Q: What does r²SCAN give for AsMn5 in C2/m, No. 12?
A: The electron occupation of the 3d subshell per manganese atom is 5.7, the manganese 3d band centre (filled states only, Fermi level at zero) is -3.10 eV, the electron occupation of the 4s subshell per arsenic atom is 1.7, the arsenic 4s band centre (filled states only, Fermi level at zero) is -12.27 eV, the electron occupation of the 4p subshell per arsenic atom is 4.1 and the arsenic 4p band centre (filled states only, Fermi level at zero) is -4.81 eV.

Task: estimate the r2SCAN+U result for Fe2BP3O12 in P63/m.
Answer: electron occupation of the 3d subshell per iron atom 5.6, Fe 3d-band center vs. VBM (occupied states) -5.61 eV, electron occupation of the 2p subshell per boron atom 1.1, B 2p-band center vs. VBM (occupied states) -6.17 eV, electron occupation of the 3p subshell per phosphorus atom 1.1 and P 3p-band center vs. VBM (occupied states) -5.30 eV